{"formula": "MgK₂SiTeSe₃", "sg": "Cm", "xc": "r2SCAN", "median energy of the optical transitions [eV]": 6.171}
{"formula": "AgCu₅P", "sg": "P4/mmm", "case": "+1.2% (100) biaxial strain", "xc": "r2SCAN", "density of states within about 0.2 eV of the Fermi level [states/eV per atom]": 0.324, "energy relative to the unstrained cell [meV/atom]": 1.383, "mean in-plane stress, positive in tension [GPa]": 1.866}